First-principles data

Within DFT (r2SCAN), Sc4Pd3Au (R-3m) is found to have a colour CIELAB (L*) of 69, a colour CIELAB (a*) of 15, a colour CIELAB (b*) of 25 and a colour CIELAB (C*) of 29.
Gd2GeCl2 (P-3m1) was studied in r2SCAN+rVV10, where its field gradient Vzz (Gd) equals 4.52 ×10²¹ V/m², its field gradient's asymmetry (Gd) equals 0.05, its quadrupole coupling size (Gd) equals 139 MHz, its highest NQR line (Gd) equals 69.4 MHz, its field gradient Vzz (Ge) equals -1.07 ×10²¹ V/m² and its field gradient's asymmetry (Ge) equals 0.13.
CaPd5Au6 (Cmmm) was studied in DFT (r2SCAN), where its permittivity at 633 nm (ε1) equals -3.8 and its permittivity at 633 nm (ε2) equals 15.
Within DFT (r2SCAN), La6CoRh (R-3) is found to have an absorption of a small sphere in water (400 to 700 nm) of 18 μm²/μm³ and an absorption of a small sphere in water (700 to 1350 nm) of 4.7 μm²/μm³.
Ni5Zn2AlB2 (P4/mbm) was studied in DFT (r2SCAN), where its mean Bader basin volume (Ni) equals 12.3 Å³, its mean Bader basin volume (Zn) equals 10.9 Å³, its mean Bader basin volume (Al) equals 6.2 Å³ and its mean Bader basin volume (B) equals 7.3 Å³.
ScMn6Fe6 (Immm) was studied in DFT (r2SCAN), where its resistivity times mean free path along worst axis equals 43.3 ×10⁻¹⁶ Ω m².
Within DFT (r2SCAN), YIrH6 (R-3m) is found to have a shear modulus of 48.7 GPa, a Young's modulus of 123 GPa, a Poisson ratio of 0.26, a density of 7.13 g/cm³, a hydrostatic bulk modulus of 85.3 GPa and a universal anisotropy index of 0.39.
Within DFT (r2SCAN), Ti4CuGa (Cmmm) is found to have a permittivity at 633 nm (ε1) of -0.24 and a permittivity at 633 nm (ε2) of 26.
Ti6FeCo (Amm2) was studied in DFT (r2SCAN), where its volume equals 15.5 Å³ per atom.
Pd5Ag2Au2 (P-1) was studied in DFT (r2SCAN), where its electrons per atom (filled shells, Pd 4d) equals 9.4, its band centre from the Fermi level (filled shells, Pd 4d) equals -1.99 eV, its electrons per atom (filled shells, Ag 4d) equals 9.8, its band centre from the Fermi level (filled shells, Ag 4d) equals -4.13 eV, its electrons per atom (filled shells, Au 5d) equals 9.7 and its band centre from the Fermi level (filled shells, Au 5d) equals -3.91 eV.
Within DFT (r2SCAN), Ra2B2O5 (P-1) is found to have an elastic constant (C45) of 4.3 GPa, an elastic constant (C46) of 5.1 GPa and an elastic constant (C56) of 3.5 GPa.
La5Rh (C2/m) was studied in DFT (r2SCAN) (remark: metallic, and in good metals electrons carry most of the heat), where its bulk over shear modulus equals 1.81, its longitudinal sound speed equals 2.60 km/s, its transverse sound speed equals 1.46 km/s, its mean sound speed equals 1.63 km/s, its Debye temperature equals 150 K and its minimum lattice thermal conductivity equals 0.30 W/(m K).
Within DFT (r2SCAN), KAl(BH4)4 (Fddd) is found to have a mean Bader basin volume (K) of 22.2 Å³, a mean Bader basin volume (Al) of 4.0 Å³, a mean Bader basin volume (B) of 3.8 Å³ and a mean Bader basin volume (H) of 10.7 Å³.
Within r2SCAN+rVV10, NaTl2YBr6 (P2_1/c) is found to have an energy above hull of 13 meV/atom, a cohesive energy of 3.52 eV/atom, a density of 5.17 g/cm³ and a formation energy with spin-orbit coupling of -1.577 eV/atom.
Within DFT (r2SCAN), Gd2W2O9 (P-1) is found to have a mean Bader basin volume (Gd) of 14.1 Å³, a mean Bader basin volume (W) of 9.4 Å³ and a mean Bader basin volume (O) of 13.0 Å³.
Within DFT (r2SCAN), MnTi5Se10 (P-1) is found to have a states at the Fermi level of 0.36 per eV per atom.
Within DFT (r2SCAN), Pd2IrTe2 (Ibam) is found to have a states at Fermi level with spin-orbit coupling of 0.31 per eV per atom.
Within DFT (r2SCAN), Hf4GaC2Te (P-6m2) is found to have a calculated band gap with spin-orbit coupling of 0.00 eV.
Within r2SCAN+rVV10, Ag2MnAsSe4 (I-4) is found to have a mean Bader basin volume (Ag) of 23.4 Å³, a mean Bader basin volume (Mn) of 15.0 Å³, a mean Bader basin volume (As) of 20.7 Å³ and a mean Bader basin volume (Se) of 30.6 Å³.
Within DFT (r2SCAN), Yb2Cu(BO3)2 (C2/m) is found to have a resistivity times mean free path along worst axis of 166 ×10⁻¹⁶ Ω m² and a spin polarisation of current of -100 %.
Within DFT (r2SCAN), SrZnOSe (Pnma) is found to have a quadrupole coupling size (Zn) of 20.6 MHz, a highest NQR line (Zn) of 6.06 MHz, a field gradient Vzz (O) of 7.06 ×10²¹ V/m², a field gradient's asymmetry (O) of 0.55, a quadrupole coupling size (O) of 4.37 MHz and a highest NQR line (O) of 1.25 MHz.
BaMg2Ga2 (I4/mmm) was studied in DFT (r2SCAN), where its width of hyperbolic range equals 0.00 eV and its mean interband ε2 from 800 to 2500 nm equals 18.
Within DFT (r2SCAN), Y2Al3Ge2 (C2/m) (remark: metallic, and in good metals electrons carry most of the heat) is found to have a bulk over shear modulus of 1.38, a longitudinal sound speed of 5.86 km/s, a transverse sound speed of 3.56 km/s, a mean sound speed of 3.93 km/s, a Debye temperature of 433 K and a minimum lattice thermal conductivity of 0.99 W/(m K).
Pd3Ag4Bi (I4/mmm) was studied in DFT (r2SCAN), where its interband ε2 (3 eV) equals 9.6 and its interband ε2 (5 eV) equals 4.1.